First-principles data

formula & system & functional & remark & ⁶⁷Zn quadrupolar coupling constant C_Q [MHz] \\
\hline
amorphous oxide with a metal composition of In:Ga:Zn = 1:2:1 & Zn atom (bonded to 4 O; 3.86 Å from the defect) at an O vacancy holding one H (charge +1; as H on metal; the missing O was bonded to 1 In and 2 Ga; nearest metals Ga at 1.8 Å, In at 1.9 Å, Ga at 2.2 Å, Ga at 3.6 Å and Ga at 3.7 Å) & LAK on r2SCAN geometries & such values missed their lab check; a learned potential made the glass; includes a lasting rearrangement of the glass & 37.5 \\